Mo3ReS6Se2 (Imm2), Ta substituting for Mo (next to 6 S), 1 in 6 by rVV10 => DOS near E_F (about ±0.4 eV) 0.180 states/eV per atom
TaMo3Se4Te4 (Cm), neutral O interstitial, 24-atom cell by rVV10 => DOS near E_F (about ±0.4 eV) 0.326 states/eV per atom
HfTiCo2Cu2Al2 (P-4m2), neutral Hf vacancy, 32-atom cell by r2SCAN meta-GGA (remark: doubtful: the cells may be in different spin or electronic states, so their differences needn't come from the stated change) => DOS near E_F (about ±0.4 eV) 0.532 states/eV per atom, total spin magnetic moment of the cell 2.134 Bohr magnetons
NiRh3Ag2Cu6 (I4mm) by GGA-PBEsol => DOS near E_F (about ±0.4 eV) 1.084 states/eV per atom, spin polarization near the Fermi level -11.36 %, highest spin moment of any atom 0.323 Bohr magnetons, excess enthalpy over a mechanical mixture of P4/mmm Rh2AgCu3 and P4/mmm Ni2AgCu3 3.312 meV/atom
Zr2V2CuAg3Ga8 (Fmm2) by GGA-PBEsol => DOS near E_F (about ±0.4 eV) 0.640 states/eV per atom, spin polarization near the Fermi level 5.49 %, highest spin moment of any atom 0.442 Bohr magnetons, excess enthalpy over a mechanical mixture of P4mm ZrVCu2Ga4 and P4mm ZrVAg2Ga4 13.43 meV/atom
NiCu3 (R-3m) by DFT-LDA => DOS near E_F (about ±0.4 eV) 0.634 states/eV per atom
Pd6Se7Cl (P21/m), middle pair by vdW-DF3-opt2 => DOS near E_F (about ±0.4 eV) 0.574 states/eV per atom
Co2AlSi2 (P-3m1), Zn-for-Co substitution, 1 in 12 by MS-B86bl => DOS near E_F (about ±0.4 eV) 0.240 states/eV per atom
Sc3Ni4Ge4 (Immm), As-for-Ge substitution (9-fold site), 1 in 12 by r²SCAN+rVV10 => DOS near E_F (about ±0.4 eV) 0.488 states/eV per atom
W2Ir5Pt (Amm2), Ag-for-Ir substitution (site 2 of 3), 1 in 20 by AM05 => DOS near E_F (about ±0.4 eV) 0.701 states/eV per atom
U2Ir2Sn (P4/mbm) by GAM => DOS near E_F (about ±0.4 eV) 2.027 states/eV per atom, spin polarization near the Fermi level 67.67 %, highest spin moment of any atom 2.065 Bohr magnetons
Zr4RhCu3 (R-3m) by r2SCAN meta-GGA => DOS near E_F (about ±0.4 eV) 0.830 states/eV per atom
Sc4HfN5 (Immm), B-for-N substitution (site 3 of 3), 10% B by HSE06 hybrid DFT => DOS near E_F (about ±0.4 eV) 0.123 states/eV per atom
B2 PdCu by GGA-PBEsol => DOS near E_F (about ±0.4 eV) 1.136 states/eV per atom
SrMg8Ir4 (I4/mmm) by LAK => DOS near E_F (about ±0.4 eV) 0.649 states/eV per atom
Zr8C3N4 (C2/m) by HSE06 hybrid DFT => DOS near E_F (about ±0.4 eV) 0.201 states/eV per atom